Computed values

| crystal | space group | system | method | remark | result |
|---|---|---|---|---|---|
| orthorhombic CuGeO3 | Pmma | at 600 K | r2SCAN+rVV10 | - | percentage ratio of third-order to harmonic forces under classical thermal sampling 23; four-phonon percentage of the total scattering rate of heat-carrying phonons 25; off-diagonal contribution to lattice thermal conductivity in percent 8 |
| HfZr3O8 | P-1 | - | DFT (r2SCAN) | - | frequency of the most intense Raman mode 474 cm^-1; percentage of the total Raman spectral area in the strongest line 16; absolute Raman efficiency of the dominant peak 120 ×10⁻⁹ per cm per sr; spectrally integrated Raman efficiency (all bands) 770 ×10⁻⁹ per cm per sr; average electronic dielectric constant 4.78 |
| Bi₂Pd₂O₇ | Fd3̄m, No. 227 | - | DFT (r2SCAN) | has imaginary modes; without LO-TO splitting | top zone-centre optical mode 613 cm^-1 |
| LuBi₂O₄Cl | P4/mmm, No. 123 | p-type transport | r2SCAN + SOC | - | maximum power factor divided by relaxation time at 300 K with a Seebeck coefficient magnitude of at least 100 μV/K 7.4 ×10¹⁰ W/(m K² s) |
| CsK₂Ho(PO₄)₂ | P3̄m1, No. 164 | electron transport | hybrid DFT (HSE06) | - | S at carrier concentration 1e+18 cm⁻³ and T = 600 K -483 uV/K; S at carrier concentration 1e+19 cm⁻³ and T = 600 K -288 uV/K; S at carrier concentration 1e+20 cm⁻³ and T = 600 K -119 uV/K |
| monoclinic FeAsO4 | P21/c | at 300 K | r2SCAN+U | - | 50% thermal conductivity accumulation frequency 58 cm^-1; 90% thermal conductivity accumulation frequency 176 cm^-1 |
| SmSI-type hafnium nitride chloride | - | electron transport | HSE06 + SOC | - | S at carrier concentration 1e+18 cm⁻³ and T = 900 K -688 uV/K; S at carrier concentration 1e+19 cm⁻³ and T = 900 K -489 uV/K; S at carrier concentration 1e+20 cm⁻³ and T = 900 K -291 uV/K; S at carrier concentration 1e+21 cm⁻³ and T = 900 K -99 uV/K |
| NiSi₆₄ | P4̄3m, No. 215 | - | DFT (r2SCAN) | has imaginary modes | electronic dielectric constant 12.5; index of refraction 3.53; linear birefringence 0.000; normal-incidence reflectivity from ε∞ 0.312; αe 244 Å³ per formula unit; highest polar LO phonon frequency 515 cm^-1 |
| BaTeS₃ | Pna2₁, No. 33 | - | r2SCAN+rVV10 and r2SCAN | - | maximum longitudinal piezoelectric coefficient e33* 0.29 C/m2; maximum d33 over all directions 6.7 pC/N; largest shear piezoelectric strain coefficient 15.2 pC/N; abs(dh) 3.9 pC/N; maximum longitudinal piezoelectric voltage coefficient 59.0 mV m/N; largest electromechanical coupling k_t² 1.5 % |
| MgSnAsP | Cc, No. 9 | - | r2SCAN+rVV10 | - | mean atomic volume 26 Å^3/atom |
| NaBa₃NbO₆ | R3̄c, No. 167 | - | DFT (r2SCAN) | - | closest Nb–O contact distance 2.02 Å; closest Na–O contact distance 2.45 Å; closest Ba–O contact distance 2.70 Å |
| TbBi₂O₄Cl | P4/mmm, No. 123 | temperature: 600 K | DFT (r2SCAN) | - | κL along a in a single 100 nm grain 3.9 W/mK; κL ∥ b (within one 100 nm grain) 3.9 W/mK; lattice thermal conductivity along the c axis within a single 100 nm grain 0.60 W/mK |
| ordered SnTe₀.₂₅Se₀.₅S₀.₂₅ | P2/m, No. 10 | - | r2SCAN+rVV10 | has imaginary modes; without LO-TO splitting | top zone-centre optical mode 160 cm^-1 |
| W₂NiB₂ | Immm, No. 71 | - | HSE06 + SOC | - | thermoelectric power of the undoped crystal at 300 K -6 uV/K; thermoelectric power of the undoped crystal at 600 K 1 uV/K; thermoelectric power of the undoped crystal at 900 K 9 uV/K |
| Y6PdBr10 | P-1 | - | r2SCAN and r2SCAN+rVV10 | - | static dielectric constant ε0 11 |
| Ba₃Rh(CN)₃ | P6₃/m, No. 176 | - | r2SCAN + SOC | The undoped crystal's own electrons and holes change the coefficient by 10 μV/K or more up to 10¹⁹ per cm³ at 600 K and up to 10²⁰ at 900 K, and the second set's often at heavier doping and lower temperature too. Those values, of which some even have their sign reversed, hang on the gap, and on giving electrons and holes the same relaxation time. r2SCAN usually makes a gap too narrow. HSE06 gives these bands a gap of 0.97 eV | intrinsic conductivity per unit relaxation time (σ/τ) at T = 300 K 7.8e-05 ×10¹⁸ per Ω m s; intrinsic conductivity per unit relaxation time (σ/τ) at T = 600 K 0.043 ×10¹⁸ per Ω m s; intrinsic conductivity per unit relaxation time (σ/τ) at T = 900 K 0.41 ×10¹⁸ per Ω m s |